crystal, symmetry, case, functional, remark, result
Fe6In2Sn3Pb, No. 44, -, r2SCAN, not the ground state, mass per unit volume 8.394 g/cc; average nearest-neighbor distance 2.665 Å; a-axis length 5.342 Å; lattice parameter b 9.028 Å; c lattice constant 9.255 Å; average distance from Sn to its 6 nearest neighbors 2.723 Å
high-temperature hexagonal barium aluminate, -, "Pb_Al, 25% Pb substitution", PBEsol, "doubtful: the moment doesn't fit the electron count, so bands are partly filled on this k-mesh", total spin moment ms of the cell 0.611 μB; largest single-site spin moment (m_max) 0.138 μB
gold(III) phosphate (AuPO4), No. 82, -, r2SCAN, -, isotropic shear modulus μ (Hill approximation) 48.79 GPa; aggregate Young's modulus Y (VRH) 118.0 GPa; single-crystal elastic constant C11 252.3 GPa; single-crystal elastic constant C12 -51.79 GPa; single-crystal elastic constant C13 45.47 GPa; single-crystal elastic constant C33 70.13 GPa
InAlAs2, Amm2, -, PBEsol, -, electronic DOS in a window of about ±0.4 eV centered on the Fermi energy 0.331 states/eV per atom
LaPd2O4, No. 88, "neutral O_i, calculated in a cell of 28 atoms", HSE06, -, electronic DOS in a window of about ±0.4 eV centered on the Fermi energy 0.222 states/eV per atom
TaNbMoMn (110) surface, No. 99, film 13.2 angstroms in thickness, PBEsol, -, surface energy σ 2.87 J m-2
Hf3S2SeTe3, No. 157, "isolated sheet, number of layers: 1", LDA, -, work function 4.95 eV
MgZrRuRh, No. 216, -, r2SCAN, -, computed band gap 0.00 eV